Simulation summary

GaNa4I3Cl2 (Cm) / GGA-PBEsol / static dielectric constant ε0 12
MnMg4Se2Te3 (Imm2) / r²SCAN (remark: not the ground state; without LO-TO splitting) / highest phonon wavenumber at q = 0 (without LO–TO splitting) 303 1/cm
ordered Cd0.5Hg0.5Te (Pmn21) / PET-MAD-S 1.6 (machine-learned potential) / frequency of the highest optical mode at Γ in the computed cell 149.3 1/cm / E_mix (ref. CdTe and HgTe, both P42/mnm) 2.152 meV atom⁻¹
RuKF6 (P312) / SevenNet-0 (machine-learned potential) / c44 9.65 GPa / Poisson's ratio (Voigt–Reuss–Hill average) 0.338 / longitudinal sound speed in the polycrystalline material 2.444 km s⁻¹ / polycrystalline shear wave velocity 1.210 km s⁻¹ / Debye temperature from elastic constants 149.6 K